Relaxed structures from a DFT study of interstitial V at the Frank partial of interstitial type in Si (Fd-3m)

They can include metastable forms and reference structures, such as a clean host or a free molecule. Learned potentials proposed many of the starting structures, and made any amorphous part.

The defect in the dipole's cell (Si624V, net moment 3 μB), relaxed in r2SCAN:
625
Lattice="20.0514 -20.3168 -0.0005 20.2121 20.3168 -0.0013 0 0 15.3992" pbc="T T T"
Si 25.353 -12.398 0.014
Si 25.373 -10.057 0.046
Si 18.652 -9.76 0.017
Si 14.12 -9.164 0.005
Si 20.902 -9.007 0.032
Si 14.14 -6.772 0.039
Si 23.301 5.951 0.027
Si 18.8 9.018 0.029
Si 21.044 9.779 0.004
Si 14.35 12.378 0.024
Si 27.657 -9.537 0.087
Si 27.668 -7.16 0.097
Si 20.935 -6.654 0.065
Si 29.952 -6.669 0.087
Si 23.216 -5.96 0.08
Si 16.375 -5.902 0.059
Si 23.266 -3.578 0.11
Si 16.387 -3.523 0.104
Si 25.559 -2.86 0.139
Si 11.806 -2.811 0.114
Si 18.663 -2.74 0.105
Si 18.671 -0.367 0.148
Si 20.921 0.389 0.119
Si 21.001 2.762 0.084
Si 27.782 3.041 0.05
Si 16.446 3.598 0.117
Si 23.265 3.572 0.058
Si 16.494 5.972 0.083
Si 9.777 6.554 0.121
Si 18.769 6.669 0.057
Si 12.045 7.122 0.105
Si 12.048 9.498 0.088
Si 14.33 10.037 0.051
Si 29.962 -4.32 0.165
Si 25.393 -0.42 0.163
Si 14.162 2.884 0.151
Si 9.755 4.159 0.168
Si 14.175 0.465 0.263
Si 11.915 -0.297 0.419
Si 27.458 0.68 0.571
Si 8.305 -1.334 1.478
Si 6.018 -1.133 1.607
Si 33.724 -1.159 1.746
Si 5.951 1.127 1.663
Si 33.555 1.098 1.715
Si 31.226 1.266 1.695
Si 22.095 18.354 1.747
Si 19.735 -19.148 1.777
Si 6.392 -4.758 1.844
Si 8.51 -3.629 1.84
Si 35.847 -1.958 1.791
V 29.279 -0.578 1.751
Si 3.841 1.958 1.754
Si 37.796 1.974 1.772
Si 22.136 16.014 1.842
Si 19.949 19.159 1.775
Si 24.113 -16.06 1.876
Si 17.554 -16 1.858
Si 19.748 -15.203 1.869
Si 26.44 -13.254 1.938
Si 13.068 -13.222 1.879
Si 19.753 -12.871 1.903
Si 15.255 -12.241 1.897
Si 21.989 -12.139 1.919
Si 15.273 -9.88 1.927
Si 10.814 -9.557 1.892
Si 17.503 -9.022 1.944
Si 10.861 -7.183 1.887
Si 33.348 -4.769 1.923
Si 35.635 -4.263 1.887
Si 31.149 3.618 1.859
Si 26.606 3.856 1.931
Si 6.358 4.739 1.898
Si 33.282 4.759 1.856
Si 26.653 6.225 1.909
Si 28.832 7.262 1.882
Si 22.191 9.049 1.933
Si 28.886 9.629 1.885
Si 24.415 9.916 1.913
Si 17.714 12.148 1.921
Si 24.431 12.268 1.885
Si 19.945 12.886 1.898
Si 26.618 13.234 1.865
Si 19.944 15.217 1.864
Si 28.744 -10.451 2.016
Si 22.021 -9.802 1.953
Si 24.298 -9.171 1.971
Si 31.02 -7.545 2.026
Si 24.343 -6.802 1.996
Si 17.526 -6.66 1.979
Si 26.626 -6.169 2.012
Si 12.985 -6.028 1.968
Si 19.789 -5.883 1.992
Si 26.754 -3.75 2.023
Si 12.973 -3.593 2.029
Si 19.822 -3.52 2.026
Si 29.072 -3.129 2.03
Si 22.108 -2.78 2.033
Si 15.235 -2.739 2.038
Si 22.021 -0.404 2.046
Si 24.232 0.394 2.041
Si 17.586 2.796 2.045
Si 24.41 2.806 1.982
Si 19.869 3.535 2.018
Si 19.908 5.898 1.986
Si 13.11 6.193 2.034
Si 22.164 6.689 1.963
Si 15.389 6.815 2.007
Si 8.693 7.489 2.031
Si 15.416 9.177 1.978
Si 17.688 9.813 1.953
Si 10.967 10.406 2.019
Si 13.267 13.225 1.953
Si 17.565 0.42 2.1
Si 10.789 3.153 2.127
Si 13.069 3.789 2.068
Si 15.302 -0.345 2.162
Si 10.877 0.717 2.421
Si 27.477 0.811 3.122
Si 8.826 -0.063 3.341
Si 5.038 -1.921 3.553
Si 7.149 1.597 3.583
Si 34.619 1.919 3.618
Si 20.75 -18.342 3.703
Si 32.619 -1.646 3.719
Si 2.884 -1.153 3.662
Si 36.858 -1.15 3.705
Si 30.991 0.041 3.694
Si 2.838 1.158 3.678
Si 36.786 1.163 3.683
Si 18.944 18.353 3.704
Si 20.825 -15.999 3.788
Si 23.042 -15.261 3.803
Si 16.454 -15.234 3.785
Si 16.428 -12.91 3.818
Si 23.077 -12.947 3.84
Si 18.642 -12.097 3.831
Si 11.961 -10.219 3.819
Si 9.713 -6.533 3.804
Si 5.187 -4.21 3.76
Si 9.733 -4.144 3.789
Si 27.801 3.091 3.792
Si 7.44 3.882 3.819
Si 29.958 4.226 3.781
Si 34.495 4.216 3.772
Si 29.987 6.603 3.801
Si 32.126 7.736 3.803
Si 27.741 10.268 3.818
Si 21.054 12.119 3.826
Si 27.788 12.629 3.797
Si 16.625 12.948 3.845
Si 23.264 12.934 3.808
Si 16.657 15.261 3.813
Si 23.23 15.253 3.772
Si 18.868 16.011 3.786
Si 25.357 -12.391 3.863
Si 25.379 -10.047 3.893
Si 18.658 -9.754 3.865
Si 27.663 -9.519 3.933
Si 14.123 -9.16 3.855
Si 20.91 -8.998 3.88
Si 27.674 -7.135 3.936
Si 14.143 -6.769 3.889
Si 20.95 -6.643 3.91
Si 16.379 -5.899 3.908
Si 23.236 -5.944 3.919
Si 32.27 -3.927 3.859
Si 23.313 -3.557 3.94
Si 25.628 -2.825 3.926
Si 25.506 -0.372 3.877
Si 21.022 2.759 3.946
Si 23.29 3.56 3.926
Si 23.315 5.94 3.891
Si 16.494 5.973 3.935
Si 18.77 6.669 3.911
Si 25.537 6.847 3.882
Si 18.8 9.02 3.88
Si 25.568 9.226 3.851
Si 12.047 9.499 3.943
Si 21.045 9.779 3.859
Si 14.329 10.037 3.903
Si 14.351 12.377 3.877
Si 29.949 -6.596 3.962
Si 29.958 -4.216 3.968
Si 16.393 -3.52 3.954
Si 11.805 -2.812 3.965
Si 18.672 -2.738 3.956
Si 18.705 -0.366 4.02
Si 20.973 0.386 4.005
Si 14.162 2.886 4.002
Si 16.447 3.598 3.97
Si 9.753 4.16 4.018
Si 9.776 6.555 3.971
Si 12.044 7.123 3.957
Si 28.836 -0.784 4.142
Si 14.174 0.466 4.116
Si 11.913 -0.297 4.271
Si 8.301 -1.334 5.327
Si 6.014 -1.132 5.455
Si 5.945 1.128 5.513
Si 31.491 1.394 5.541
Si 19.735 -19.144 5.624
Si 33.824 -1.134 5.617
Si 33.758 1.133 5.582
Si 3.835 1.959 5.604
Si 37.796 1.977 5.62
Si 22.092 18.358 5.598
Si 19.945 19.162 5.627
Si 24.112 -16.059 5.725
Si 17.55 -15.997 5.707
Si 19.746 -15.203 5.717
Si 13.083 -13.2 5.728
Si 15.267 -12.227 5.746
Si 10.814 -9.569 5.745
Si 10.862 -7.191 5.738
Si 6.391 -4.757 5.694
Si 35.647 -4.264 5.742
Si 8.509 -3.629 5.691
Si 35.917 -1.969 5.651
Si 31.173 3.689 5.703
Si 6.357 4.741 5.747
Si 33.302 4.792 5.705
Si 28.839 7.228 5.742
Si 28.888 9.606 5.742
Si 24.43 12.269 5.739
Si 19.943 12.888 5.748
Si 26.617 13.235 5.718
Si 19.944 15.218 5.714
Si 22.134 16.018 5.691
Si 26.44 -13.251 5.787
Si 19.752 -12.871 5.752
Si 21.987 -12.142 5.767
Si 15.281 -9.869 5.777
Si 22.017 -9.805 5.802
Si 24.293 -9.178 5.819
Si 17.511 -9.013 5.793
Si 24.325 -6.812 5.845
Si 17.536 -6.651 5.827
Si 12.985 -6.031 5.818
Si 19.802 -5.874 5.838
Si 33.358 -4.766 5.778
Si 24.468 2.781 5.846
Si 26.716 3.639 5.831
Si 19.912 5.896 5.837
Si 26.713 6.077 5.794
Si 22.171 6.683 5.818
Si 22.193 9.045 5.786
Si 15.415 9.177 5.829
Si 17.687 9.814 5.803
Si 24.415 9.917 5.774
Si 17.713 12.149 5.772
Si 13.271 13.229 5.806
Si 28.744 -10.443 5.864
Si 31.021 -7.526 5.88
Si 26.605 -6.191 5.861
Si 26.655 -3.776 5.888
Si 12.974 -3.595 5.879
Si 19.846 -3.509 5.868
Si 22.146 -2.776 5.869
Si 15.236 -2.741 5.886
Si 22.191 -0.399 5.898
Si 24.482 0.389 5.899
Si 17.592 2.794 5.896
Si 19.877 3.533 5.871
Si 13.067 3.789 5.918
Si 13.108 6.193 5.884
Si 15.387 6.816 5.857
Si 8.693 7.494 5.879
Si 10.966 10.419 5.87
Si 28.974 -3.323 6.031
Si 15.305 -0.347 6.012
Si 17.569 0.419 5.951
Si 10.787 3.153 5.977
Si 10.873 0.717 6.27
Si 29.014 -0.965 6.484
Si 8.822 -0.062 7.19
Si 5.037 -1.919 7.402
Si 30.967 0.028 7.351
Si 7.144 1.599 7.432
Si 32.631 -1.624 7.53
Si 2.883 -1.15 7.513
Si 2.831 1.161 7.53
Si 34.697 1.942 7.516
Si 20.741 -18.341 7.559
Si 20.822 -15.999 7.639
Si 16.459 -15.226 7.638
Si 5.185 -4.207 7.609
Si 9.732 -4.147 7.637
Si 36.879 -1.149 7.578
Si 36.841 1.165 7.563
Si 34.501 4.233 7.63
Si 27.789 12.623 7.646
Si 23.228 15.258 7.621
Si 18.872 16.011 7.639
Si 18.959 18.353 7.569
Si 23.04 -15.262 7.653
Si 16.431 -12.904 7.669
Si 23.075 -12.948 7.69
Si 25.355 -12.392 7.713
Si 18.644 -12.097 7.682
Si 11.96 -10.231 7.671
Si 25.376 -10.049 7.744
Si 18.655 -9.756 7.715
Si 14.122 -9.165 7.705
Si 20.905 -9.006 7.73
Si 14.144 -6.772 7.738
Si 9.713 -6.537 7.653
Si 32.279 -3.908 7.702
Si 7.438 3.883 7.668
Si 29.961 4.173 7.655
Si 23.328 5.923 7.74
Si 29.984 6.564 7.661
Si 25.561 6.803 7.721
Si 32.123 7.72 7.657
Si 18.799 9.019 7.728
Si 25.58 9.197 7.692
Si 21.043 9.78 7.705
Si 27.742 10.259 7.667
Si 21.054 12.12 7.674
Si 14.351 12.378 7.729
Si 16.626 12.947 7.698
Si 23.261 12.941 7.656
Si 16.662 15.26 7.668
Si 27.66 -9.522 7.784
Si 27.668 -7.138 7.794
Si 20.937 -6.655 7.762
Si 29.954 -6.635 7.847
Si 23.218 -5.967 7.774
Si 16.381 -5.899 7.756
Si 23.267 -3.589 7.804
Si 16.399 -3.519 7.8
Si 25.557 -2.886 7.824
Si 11.805 -2.814 7.814
Si 18.682 -2.738 7.798
Si 21.027 0.379 7.827
Si 21.041 2.752 7.791
Si 27.904 2.821 7.761
Si 14.162 2.882 7.849
Si 23.316 3.542 7.776
Si 16.446 3.597 7.816
Si 16.493 5.971 7.782
Si 9.774 6.557 7.819
Si 18.769 6.669 7.757
Si 12.042 7.126 7.805
Si 12.045 9.503 7.791
Si 14.329 10.037 7.754
Si 29.982 -4.266 7.928
Si 25.554 -0.46 7.891
Si 18.738 -0.367 7.85
Si 9.752 4.161 7.867
Si 14.171 0.464 7.961
Si 11.911 -0.299 8.118
Si 27.815 0.285 8.114
Si 8.3 -1.334 9.175
Si 6.013 -1.131 9.305
Si 31.411 1.325 9.319
Si 5.942 1.129 9.363
Si 33.696 1.131 9.402
Si 19.746 -19.143 9.496
Si 6.39 -4.757 9.542
Si 8.508 -3.629 9.539
Si 35.887 -1.964 9.502
Si 33.785 -1.13 9.464
Si 3.83 1.958 9.456
Si 37.811 1.98 9.504
Si 22.135 16.022 9.541
Si 22.101 18.361 9.453
Si 19.957 19.164 9.488
Si 24.111 -16.06 9.575
Si 17.551 -15.995 9.561
Si 19.747 -15.203 9.569
Si 26.438 -13.253 9.638
Si 13.078 -13.213 9.582
Si 19.752 -12.872 9.604
Si 15.262 -12.234 9.598
Si 21.987 -12.143 9.619
Si 15.276 -9.876 9.628
Si 10.813 -9.573 9.594
Si 17.506 -9.019 9.644
Si 10.863 -7.194 9.587
Si 33.354 -4.76 9.625
Si 35.645 -4.263 9.593
Si 31.18 3.637 9.56
Si 6.355 4.74 9.597
Si 33.297 4.775 9.566
Si 26.718 6.049 9.646
Si 28.838 7.215 9.594
Si 22.192 9.044 9.628
Si 28.89 9.596 9.591
Si 24.415 9.914 9.604
Si 17.716 12.147 9.621
Si 24.43 12.268 9.578
Si 19.944 12.888 9.596
Si 26.617 13.235 9.563
Si 19.947 15.218 9.565
Si 28.743 -10.447 9.715
Si 22.014 -9.808 9.653
Si 24.29 -9.182 9.672
Si 24.318 -6.818 9.7
Si 17.528 -6.657 9.678
Si 26.601 -6.205 9.724
Si 12.986 -6.033 9.666
Si 19.792 -5.882 9.69
Si 12.976 -3.597 9.726
Si 19.827 -3.518 9.724
Si 22.117 -2.788 9.732
Si 15.239 -2.741 9.732
Si 17.592 2.793 9.738
Si 24.468 2.754 9.706
Si 19.876 3.531 9.708
Si 26.732 3.596 9.693
Si 19.911 5.895 9.68
Si 13.109 6.187 9.728
Si 22.169 6.683 9.655
Si 15.387 6.813 9.704
Si 8.692 7.491 9.729
Si 15.416 9.173 9.676
Si 17.687 9.813 9.65
Si 10.968 10.403 9.729
Si 13.269 13.232 9.655
Si 31.024 -7.546 9.752
Si 26.636 -3.795 9.755
Si 22.142 -0.41 9.772
Si 15.309 -0.347 9.85
Si 17.576 0.417 9.78
Si 24.414 0.356 9.798
Si 10.786 3.152 9.824
Si 13.067 3.785 9.763
Si 28.919 -3.179 9.85
Si 10.871 0.717 10.117
Si 28.814 -0.733 10.217
Si 8.823 -0.063 11.037
Si 30.853 0.034 11.17
Si 5.041 -1.919 11.255
Si 7.146 1.597 11.28
Si 20.749 -18.341 11.424
Si 32.549 -1.616 11.356
Si 2.888 -1.152 11.37
Si 36.867 -1.149 11.422
Si 2.838 1.159 11.389
Si 36.783 1.163 11.414
Si 34.616 1.92 11.365
Si 18.95 18.353 11.417
Si 20.824 -15.999 11.491
Si 23.041 -15.262 11.504
Si 16.453 -15.235 11.492
Si 16.425 -12.912 11.521
Si 23.075 -12.949 11.542
Si 18.639 -12.102 11.532
Si 11.958 -10.234 11.521
Si 9.713 -6.535 11.5
Si 5.187 -4.207 11.458
Si 9.733 -4.146 11.485
Si 32.263 -3.906 11.545
Si 7.438 3.881 11.518
Si 29.956 4.152 11.506
Si 34.495 4.218 11.487
Si 29.987 6.551 11.512
Si 25.542 6.827 11.543
Si 32.12 7.716 11.508
Si 25.571 9.214 11.526
Si 21.041 9.781 11.549
Si 27.74 10.263 11.51
Si 21.054 12.12 11.522
Si 27.789 12.626 11.491
Si 16.629 12.945 11.546
Si 23.26 12.942 11.497
Si 16.665 15.258 11.515
Si 23.228 15.259 11.467
Si 18.873 16.01 11.488
Si 25.356 -12.394 11.564
Si 25.375 -10.051 11.596
Si 18.65 -9.761 11.566
Si 27.662 -9.528 11.637
Si 14.12 -9.167 11.555
Si 20.9 -9.012 11.581
Si 27.663 -7.145 11.65
Si 14.141 -6.775 11.589
Si 20.929 -6.661 11.613
Si 23.209 -5.974 11.629
Si 16.376 -5.902 11.607
Si 21.02 2.755 11.635
Si 23.291 3.551 11.61
Si 23.315 5.931 11.58
Si 16.492 5.971 11.629
Si 18.767 6.669 11.602
Si 18.798 9.019 11.575
Si 12.053 9.479 11.637
Si 14.331 10.032 11.6
Si 14.356 12.372 11.572
Si 29.933 -6.589 11.675
Si 29.949 -4.187 11.741
Si 23.25 -3.597 11.661
Si 16.39 -3.523 11.652
Si 25.538 -2.894 11.69
Si 11.806 -2.813 11.661
Si 18.668 -2.742 11.652
Si 18.699 -0.369 11.699
Si 20.967 0.381 11.674
Si 27.876 2.825 11.664
Si 14.16 2.883 11.696
Si 16.444 3.596 11.661
Si 9.752 4.158 11.716
Si 9.775 6.552 11.669
Si 12.046 7.109 11.653
Si 25.498 -0.469 11.782
Si 14.172 0.464 11.803
Si 11.912 -0.299 11.962
Si 27.743 0.285 12.097
Si 8.306 -1.332 13.026
Si 6.02 -1.133 13.157
Si 5.953 1.127 13.215
Si 31.292 1.289 13.202
Si 19.722 -19.146 13.343
Si 35.856 -1.96 13.335
Si 33.739 -1.147 13.287
Si 33.601 1.115 13.261
Si 3.844 1.958 13.307
Si 37.777 1.972 13.349
Si 22.095 18.356 13.304
Si 19.948 19.161 13.337
Si 24.113 -16.059 13.426
Si 17.55 -16.001 13.411
Si 19.746 -15.206 13.42
Si 13.072 -13.22 13.432
Si 15.257 -12.239 13.449
Si 10.812 -9.568 13.442
Si 10.861 -7.19 13.436
Si 6.392 -4.755 13.39
Si 35.642 -4.264 13.434
Si 8.511 -3.628 13.387
Si 31.162 3.622 13.422
Si 6.357 4.739 13.447
Si 33.287 4.765 13.418
Si 28.835 7.228 13.434
Si 28.887 9.606 13.435
Si 24.406 9.932 13.44
Si 24.426 12.28 13.421
Si 19.945 12.886 13.447
Si 26.617 13.239 13.41
Si 19.946 15.217 13.416
Si 22.136 16.015 13.392
Si 26.439 -13.255 13.488
Si 19.748 -12.875 13.454
Si 21.984 -12.146 13.469
Si 15.274 -9.879 13.478
Si 22.011 -9.811 13.503
Si 24.287 -9.186 13.523
Si 17.503 -9.022 13.494
Si 17.525 -6.66 13.529
Si 12.984 -6.032 13.516
Si 19.788 -5.884 13.542
Si 33.357 -4.772 13.46
Si 24.423 2.783 13.544
Si 26.657 3.706 13.498
Si 19.903 5.899 13.527
Si 26.685 6.121 13.473
Si 22.158 6.691 13.499
Si 22.187 9.051 13.474
Si 15.417 9.175 13.527
Si 17.689 9.812 13.501
Si 17.716 12.146 13.472
Si 13.27 13.222 13.492
Si 28.744 -10.453 13.565
Si 31.026 -7.562 13.558
Si 24.314 -6.823 13.553
Si 26.595 -6.214 13.579
Si 26.629 -3.804 13.611
Si 12.972 -3.596 13.577
Si 19.818 -3.52 13.576
Si 22.105 -2.785 13.586
Si 15.233 -2.742 13.584
Si 22.071 -0.407 13.61
Si 17.55 0.419 13.63
Si 24.308 0.382 13.621
Si 17.581 2.795 13.587
Si 19.863 3.536 13.555
Si 13.07 3.785 13.616
Si 13.111 6.187 13.583
Si 15.389 6.813 13.555
Si 8.693 7.487 13.579
Si 10.97 10.393 13.554
Si 28.919 -3.223 13.727
Si 15.293 -0.347 13.701
Si 10.788 3.151 13.675
Si 10.879 0.716 13.967
Si 28.754 -0.81 14.264
Si 8.83 -0.065 14.89
Si 5.043 -1.922 15.103
Si 30.849 -0.093 15.069
Si 7.154 1.597 15.133
Si 32.567 -1.683 15.205
Si 2.89 -1.154 15.215
Si 2.84 1.157 15.23
Si 34.568 1.906 15.211
Si 20.752 -18.343 15.258
Si 20.825 -16.001 15.339
Si 16.452 -15.239 15.339
Si 9.713 -6.531 15.35
Si 5.188 -4.211 15.309
Si 9.733 -4.143 15.336
Si 36.839 -1.153 15.263
Si 36.748 1.159 15.262
Si 34.494 4.209 15.332
Si 27.787 12.634 15.339
Si 23.231 15.252 15.321
Si 18.867 16.01 15.337
Si 18.93 18.353 15.261
Si 23.041 -15.263 15.354
Si 23.074 -12.951 15.391
Si 16.423 -12.915 15.37
Si 18.638 -12.103 15.382
Si 11.959 -10.224 15.37
Si 32.258 -3.966 15.382
Si 7.441 3.882 15.368
Si 29.946 4.198 15.35
Si 29.986 6.585 15.359
Si 25.512 6.884 15.375
Si 32.122 7.729 15.355
Si 25.556 9.252 15.366
Si 27.738 10.275 15.355
Si 21.055 12.118 15.374
Si 16.625 12.948 15.395
Si 23.265 12.933 15.353
Si 16.656 15.262 15.363
